First-principles data

- Cl on the Al sublattice at the Σ9 (221)[1-10] symmetric tilt GB of CsCl-ordered NiAl, solute replacing Al at 0.4 Å from the GB plane, coverage of 1 atom per 0.74 nm²: r²SCAN (remark: not checked against measurements) segregation energy from substitutional solution in the NiAl bulk (negative when the solute is bound) -1.56 eV